Simulation summary

At the PBE0-D3(BJ) on r2SCAN+rVV10 geometries level, the reaction Si-N + H2O → Si-OH + H-N of one molecule with one Si-N bond in vitreous Hf2Si2O5N2 (at one 1.78 Å bond picked for a low transition state and for a low product, with the attacked Si bonded to 3 O and 1 N, and the leaving N to 3 Si at angles of 116° and 120° to the bond) (remark: barely checked against measurements; a learned potential made the glass; probably about 0.2 eV too low, to judge by coupled cluster on molecules; the search is unsure in glasses with a metal) shows an ETS (vs. free gas + empty glass) of -0.20 eV and a barrier to reaction from the molecule's energetically most favourable state beside the bond of 0.21 eV.